Calculated properties

Calculations on RbBe4As2P in C2/m, no. 12 with DFT (r2SCAN) yield a cell volume per atom of 17.3 Å³/atom.
Calculations on a neutral N vacancy (next to 2 Hf and 4 Ti) in ordered Hf0.25Ti0.75N in I4/mmm, no. 139 (simulation box of 32 atoms) with MS-B86bl yield a DOS near EF (about ±0.4 eV) of 0.416 states/eV per atom.
With DFT (r2SCAN), we obtain for Nb substituting for Bi (site 1 of 2) in BiTaO4 in P-1 (1 in 4) a total spin magnetic moment of the cell of 2 μB.
Calculations on the (0 1 0) RhNiCu2 surface in C2/m, no. 12 (thickness t = 5.1 Å) with hybrid DFT (HSE06) yield a DOS near EF (about ±0.2 eV) of 0.284 states/eV per atom, a spin polarization ratio near the Fermi energy of -31.28 % and a largest atomic spin magnetic moment of 1.348 μB.
With PET-OMat-S (machine-learned potential), we obtain for the (1 0 0) BaMg2AuZn surface in I4mm, no. 107 (thickness t = 6.7 Å) a specific surface energy of 0.59 J m-2.
Calculations on Nb replacing Pd in B2 PdAl (1-in-16 replacement) with hybrid DFT (HSE06) yield a DOS near EF (about ±0.4 eV) of 0.283 states/eV per atom.
Calculations on ZrTa7Al4C4 in Cm, no. 8 with SevenNet-0 (machine-learned potential) yield a polycrystalline shear wave velocity of 2.250 km/s and a Debye temperature ΘD from the average sound velocity of 306.1 K.
Calculations on Y replacing Ta (site 2 of 2) in 4H(b)-tantalum(IV) selenide (1-in-12 replacement) with r2SCAN+rVV10 yield a cell parameter a of 3.520 Å, a lattice parameter c of 25.23 Å, an average of the 6 shortest interatomic distances from the doping site of 2.786 Å and a ΔV_atom/V_atom of 2.755 %.